DFT results

crystal, symmetry, system, method, formation energy [eV]
BaMgSi, "Pnma, No. 62", "neutral Mg monovacancy, 24-atom supercell, elemental reference states", GGA-PBEsol, 1.74